First-principles data

r²SCAN predicts that tetragonal MgLaPt (#129) has a DOS near EF (about ±0.4 eV) of 0.646 states/eV per atom.